Task: estimate the r2SCAN+rVV10 result for a monoclinic lead(IV) sulfide(001) slab (space group P2).
Answer: surface energy 0.2 J/m²

Q: What does r²SCAN give for the (102) surface of La2BiO2 (space group I4/mmm)?
A: The surface energy is 0.7 J/m².

Task: estimate the r²SCAN result for the (104) surface of Sc8O7N (space group Pmmm).
Answer: surface energy 1.2 J/m²

Q: What does r²SCAN give for a tetragonal iron tetraboride(100) slab (space group P4₂/nmc) (without spin polarization)?
A: The surface energy is 1.9 J/m².

Task: estimate the r²SCAN result for a chalcopyrite zinc tin phosphide(213) slab (space group I4̄2d) (remark: may be polar).
Answer: surface energy 1.0 J/m²

Task: estimate the r²SCAN result for the (110) surface of K3Bi2V3O12 (space group C2/c).
Answer: surface energy 0.4 J/m²

Q: What does r²SCAN give for the (100) surface of GdAuO3 (space group Pbcm)?
A: The surface energy is 0.9 J/m².

Task: estimate the r²SCAN result for a monoclinic Ti₃SnO₇(001) slab (space group P2₁/m).
Answer: surface energy 0.6 J/m²